Simulation summary

With PBEsol, we obtain for a tetragonal TbScTe(001) slab [P4/nmm] an E_vac − E_F of 2.6 eV. Calculations on tetragonal Mg4MnTe5 [I-4] with r2SCAN+rVV10, for one domain at 0 K yield an absolute c-axis piezoelectric strain coefficient d_33 of 0.0 pC/N. With strained cells' levels (r2SCAN, without spin-orbit coupling), we obtain for cubic ordered In0.125Al0.875As [F-43m] an electron deformation potential of 2.0 eV. With the Bethe-Salpeter equation (on r2SCAN's bands, from HSE06's gap), we obtain for BaTiSi3O9 [P-6c2] (gap: HSE06) an excitation energy of the lowest bright exciton (using the HSE06 band gap) of 3.43 eV.